{"compound": "intermetallic FeCoNi2", "space_group": "I-4, No. 82", "method": "r²SCAN", "magnetic moment [μB/atom]": 1.53}